SiH3–H bond-breaking step SiH4* → SiH3* + H* on Si-terminated NiSi2(111) with 7.8 CO nm⁻² preadsorbed, surface cell area 1.15 nm²
functional: harmonic transition-state theory on RPBE//rev-vdW-DF2
remark: the layer has a lower arrangement that the search missed; counts from the reactant's rearranged layer; the top may be too high, as its layer is in a higher form than the reactant's; the layer is metastable; only an estimate, as no saddle converged
common logarithm of the reaction probability per surface collision from the gas phase at 300 °C, layer blocking not included: -13.1

loss of one H atom from adsorbed CH3CH(CH3)OH to the Mo(110) surface, leaving CH3CH(CH2)OH* and H*, at a bromine precoverage of 5.3 atoms per nm², surface cell area 1.12 nm²
functional: harmonic transition-state theory on rev-vdW-DF2
remark: this method missed its lab check on clean surfaces' barriers; any barrier to entering the layer is left out; may be too fast, as any rise to the separated fragments isn't counted
common logarithm of the reaction probability per surface collision from the gas phase at 300 °C, layer blocking not included: -5.2

the reaction Si3H8* → SiH3SiH2SiH2* + H* on Ni-terminated δ-Ni2Si(100) (axes b < a < c) precovered with 5.7 Cl per nm², 1.05 nm² cell
functional: harmonic transition-state theory on RPBE//rev-vdW-DF2
common logarithm of the reaction probability per surface collision from the gas phase at 300 °C, layer blocking not included: -10.7

dissociation of adsorbed HCOOH into adsorbed HCOO and H on PF3-precovered Ir(111) (2.9 PF3 per nm²), surface cell area 1.03 nm²
functional: harmonic transition-state theory on rev-vdW-DF2
remark: this method missed its lab check on clean surfaces' barriers; any barrier to entering the layer is left out
common logarithm of the reaction probability per surface collision from the gas phase at 300 °C, layer blocking not included: -0.3

loss of one Cl atom from adsorbed RhCl(CO)2 to the Rh(211) surface, leaving Rh(CO)2* and Cl*, at an oxygen precoverage of 7.5 atoms per nm², surface cell area 1.07 nm²
functional: harmonic transition-state theory on RPBE//rev-vdW-DF2
remark: the barrier may be too high, as the path starts above the reactants' lowest state; the layer rearranges into a higher form than its reference, and a lower one may exist; may be too fast, as any rise to the separated fragments isn't counted
common logarithm of the reaction probability per surface collision from the gas phase at 300 °C, layer blocking not included: 0.0

SiH2I2* → SiH2I* + I* on Si-terminated C54-TiSi2(111) with preadsorbed CH3 at 10.3 nm⁻², surface cell area 1.36 nm²
functional: harmonic transition-state theory on optB88-vdW//rev-vdW-DF2
remark: the same calculation in rev-vdW-DF2 missed its lab check on clean surfaces' barriers; the layer has a lower arrangement that the search missed; the surface itself rearranges; counts from the reactant's rearranged layer; may include a further rebuilding of the surface; the barrier may be too low, as DFT didn't follow the whole path
common logarithm of the reaction probability per surface collision from the gas phase at 300 °C, layer blocking not included: -13.2

AlI3* dissociation to AlI2* and I* on the Al/Sc-terminated Al3Sc(111) surface at a preadsorbed Al coverage of 16.4 nm⁻², surface cell area 1.16 nm²
functional: harmonic transition-state theory on optB88-vdW//rev-vdW-DF2
remark: the same calculation in rev-vdW-DF2 missed its lab check on clean surfaces' barriers; the surface itself rearranges; counts from the reactant's rearranged layer; may be too fast, as any rise to the separated fragments isn't counted
log10 of the reaction probability per incident gas molecule at 300 °C: 0.0

dissociation of adsorbed CH3CH2OH into adsorbed CH3CH2O and H on CH2CHCH2-precovered Ru(0001) (2.9 CH2CHCH2 per nm²), surface cell area 1.02 nm²
functional: harmonic transition-state theory on rev-vdW-DF2
remark: this method missed its lab check on clean surfaces' barriers; any barrier to entering the layer is left out
common logarithm of the reaction probability per surface collision from the gas phase at 300 °C, layer blocking not included: -1.6

dissociation of adsorbed Si3H8 into adsorbed SiH3SiHSiH3 and H on the Cl-covered, Si-terminated NbSi2(10-12) surface (9.1 Cl nm⁻²), surface cell area 1.53 nm²
functional: harmonic transition-state theory on rev-vdW-DF2
remark: this method missed its lab check on clean surfaces' barriers; the layer has a lower arrangement that the search missed; the barrier may be too high, as the path starts above the reactants' lowest state; the surface itself rearranges; the layer rearranges into a higher form than its reference, and a lower one may exist; the search may have missed a lower arrangement of the layer; may include a further rebuilding of the surface
common logarithm of the reaction probability per surface collision from the gas phase at 300 °C, layer blocking not included: -19.5

the reaction Si3H8* → SiH3SiH2SiH2* + H* on Si-terminated tetragonal WSi2(112) precovered with 8.0 Cl per nm², 1.24 nm² cell
functional: harmonic transition-state theory on r2SCAN+rVV10//rev-vdW-DF2
remark: the same calculation in rev-vdW-DF2 missed its lab check on clean surfaces' barriers; the layer has a lower arrangement that the search missed; the surface itself rearranges; counts from the reactant's rearranged layer; the top may be too high, as its layer is in a higher form than the reactant's; may include a further rebuilding of the surface; any barrier to entering the layer is left out
common logarithm of the reaction probability per surface collision from the gas phase at 300 °C, layer blocking not included: -9.1

loss of Cl from RhCl3* giving RhCl2* + Cl* on Si-terminated MnP-type RhSi(011), axes b < a < c, pre-dosed with 12.6 Si per nm², surface cell area 1.58 nm²
functional: harmonic transition-state theory on rev-vdW-DF2
remark: this method missed its lab check on clean surfaces' barriers; the surface itself rearranges; the layer rearranges into a higher form than its reference, and a lower one may exist; the search may have missed a lower arrangement of the layer; only an estimate, as no saddle converged; may be too fast, as any rise to the separated fragments isn't counted
log10 of the reaction probability per incident gas molecule at 300 °C: 0.0

elementary step SiHCl3* → SiHCl2* + Cl* on the Cl-precovered (9.0 per nm²) Si-terminated CoSi2(111) surface, surface cell area 1.12 nm²
functional: harmonic transition-state theory on r2SCAN+rVV10//rev-vdW-DF2
remark: the same calculation in rev-vdW-DF2 missed its lab check on clean surfaces' barriers; the barrier may be too high, as the path starts above the reactants' lowest state; the saddle has no imaginary mode on a rigid slab; may include a further rebuilding of the surface; the saddle is mainly another motion than the bond's breaking
common logarithm of the reaction probability per surface collision from the gas phase at 300 °C, layer blocking not included: -31.9

the reaction Al(CH3)3* → Al(CH3)2* + CH3* on Al-terminated Al3Ta(110) precovered with 3.6 N(CH3)2 per nm², 1.4 nm² cell
functional: harmonic transition-state theory on r2SCAN+rVV10//rev-vdW-DF2
remark: the same calculation in rev-vdW-DF2 missed its lab check on clean surfaces' barriers; the saddle has no imaginary mode on a rigid slab; the layer rearranges into a higher form than its reference, and a lower one may exist; the barrier may be too low, as DFT didn't follow the whole path; the saddle is mainly another motion than the bond's breaking
common logarithm of the reaction probability per surface collision from the gas phase at 300 °C, layer blocking not included: -8.6

dissociation of adsorbed AlI into adsorbed Al and I on Al/Rh-terminated RhAl(110) precovered with 8.9 O per nm², surface cell area 1.01 nm²
functional: harmonic transition-state theory on RPBE//rev-vdW-DF2
remark: the surface itself rearranges; may include a further rebuilding of the surface; any barrier to entering the layer is left out
common logarithm of the reaction probability per surface collision from the gas phase at 300 °C, layer blocking not included: 0.0

dissociation of adsorbed SiH2I2 into adsorbed SiH2I and I on Br-covered, Si-terminated tetragonal MoSi2(112) (6.5 Br nm⁻²), surface cell area 1.24 nm²
functional: harmonic transition-state theory on rev-vdW-DF2
remark: this method missed its lab check on clean surfaces' barriers; the layer has a lower arrangement that the search missed; the barrier may be too high, as the path starts above the reactants' lowest state; the surface itself rearranges; the layer rearranges into a higher form than its reference, and a lower one may exist
common logarithm of the reaction probability per surface collision from the gas phase at 300 °C, layer blocking not included: -19.6

Al–CH3CH(CH2)CH3 bond scission in adsorbed Al(CH3CH(CH2)CH3)2(EtCp) giving Al(CH3CH(CH2)CH3)(EtCp)* + CH3CH(CH2)CH3* on NiAl(100) with Al termination
functional: harmonic transition-state theory on r2SCAN+rVV10//rev-vdW-DF2
remark: the same calculation in rev-vdW-DF2 missed its lab check on barriers; no saddle was found on the path
log10 of the reaction probability per incident gas molecule at 300 °C: 0.0